Calculated properties

Al–CH3CH(CH2)CH3 bond scission in Al(CH3CH(CH2)CH3)2Cl* yielding Al(CH3CH(CH2)CH3)Cl* and CH3CH(CH2)CH3* on the Al/Co-terminated CoAl(110) slab by RPBE//rev-vdW-DF2 (remark: this method puts whole depositions too far uphill) → energy change of the surface reaction, each species adsorbed on its own -0.54 eV
ZrRu2 (space group P63/mmc), r2SCAN structure by HSE06 + Boltzmann transport with a constant mean free path (remark: the same calculation in r2SCAN missed its lab check; the mean Hall coefficient's sign depends on the scattering that is assumed) → normal Hall coefficient at 295 K (low field along a, negative for n-type conduction) 1.56 ×10⁻¹⁰ m³/C, 295 K low-field ordinary Hall coefficient (B along c, electrons negative, holes positive) -1.64 ×10⁻¹⁰ m³/C, direction-averaged ordinary low-field Hall coefficient R_H at 295 K (negative for electrons) 0.492 ×10⁻¹⁰ m³/C
surface step MoO(OH)* + H* ⟶ MoO* + H2O* on Mo3Si(110) terminated by Si by optB88-vdW//rev-vdW-DF2 (remark: this method puts whole depositions too far uphill) → energy change of the surface reaction, each species adsorbed on its own 0.74 eV
titanium-doped o-Hf0.5Zr0.5O2 (Pbcn), dopant content 9.38% of cation sites, zero stress, one Zr15Hf14Ti3O64 special quasirandom structure (SQS) by DFT (PBEsol) (remark: not checked against measurements) → E − E_Pca2_1 55.2 meV per formula unit
gaseous NbS2, name: niobium disulfide by PBE0-D3(BJ)//ωB97X-D3(BJ) (remark: not checked against measurements) → first vertical ionization energy 8.02 eV, adiabatic ionization energy 7.99 eV, vertical electron affinity EA_v 1.96 eV, EA_ad 2.18 eV, anion VDE 2.43 eV
HfO2 in the monoclinic P21/c phase, Y substituting on 3.12% of cation sites and F on 1.56% of anion sites, zero stress, one Hf31YO63F special quasirandom structure (SQS) by DFT-LDA (remark: not checked against measurements) → E − E_Pca2_1 -46.1 meV per formula unit
gaseous Nb(vinyl)F4, name: tetrafluoro(vinyl)niobium by binary-encounter-Bethe (BEB) theory on Hartree-Fock orbitals with an ωB97M-V threshold (remark: not checked against measurements; Hartree-Fock's electronic state may differ from DFT's) → electron-impact TICS at 100 eV 11.1 Å², electron-impact TICS at 200 eV 9.93 Å², electron-impact TICS at 500 eV 6.42 Å², electron-impact TICS at 1000 eV 4.06 Å²
6R-CaGe2, at the r2SCAN equilibrium geometry by PBEsol + Boltzmann transport with a constant relaxation time (remark: the same calculation in r2SCAN missed its lab check on Hall coefficients for a constant mean free path; the mean Hall coefficient's sign depends on the scattering that is assumed) → normal Hall coefficient at 295 K (low field along a, negative for n-type conduction) 21.7 ×10⁻¹⁰ m³/C, 295 K low-field ordinary Hall coefficient (B along c, electrons negative, holes positive) -15.4 ×10⁻¹⁰ m³/C, direction-averaged ordinary low-field Hall coefficient R_H at 295 K (negative for electrons) 9.32 ×10⁻¹⁰ m³/C
wurtzite AlN doped with 33.3% Sc on the cation sites, (0001) film, 0% biaxial strain, one Al32Sc16N48 SQS by DFT (PBEsol) (remark: the same calculation in r2SCAN+rVV10 missed its lab check) → high-frequency dielectric constant perpendicular to the c axis 5.40, high-frequency relative permittivity ε_∞ along c 5.72
(101) face of α-cristobalite (SiO2) bearing 4.9 single silanols (≡Si–OH) per square nanometre, reaction O-InMe2* + O → O-InMe(CH2)* + OH (hydrogen abstraction by a radical; following O-H* + InMe3 → O-InMe2* + CH4; the grafted In is bonded to one O and one OH of the surface), periodic cell with a 1.63 nm² cross section by r2SCAN+rVV10 → saddle-point distance R(O···H) of the bond formed in the reaction 1.33 Å, saddle-point distance R(C···H) of the bond broken in the reaction 1.22 Å, saddle-point imaginary-mode frequency (lower bound) 319 cm⁻¹
reaction NH3* + I* → NH2* + HI* on the Ru(0001) surface by harmonic transition-state theory on optB88-vdW//rev-vdW-DF2 (remark: the same calculation in rev-vdW-DF2 missed its lab check on barriers; only an estimate, as no saddle converged) → log10(k_f/s⁻¹) at 200 °C, per site at unit coverages -9.5, log10(k_f/s⁻¹) at 300 °C, per site at unit coverages -5.8, log10(k_f/s⁻¹) at 400 °C, per site at unit coverages -3.2, log10 of the reverse reaction rate per site in s⁻¹ at unit coverages and 300 °C 12.1
HfO2 (Pca2₁) doped with Ce at 37.5% of the cation sublattice, at zero stress, single quasirandom Hf20Ce12O64 supercell without domain walls, tensor axes: 1 long axis, 3 along P (P = 0 in fluorite) by HSE06 hybrid DFT (remark: not checked against measurements; the polar phase is strongly distorted) → elastic constant C44 74 GPa, elastic constant C55 52 GPa, elastic constant C66 81 GPa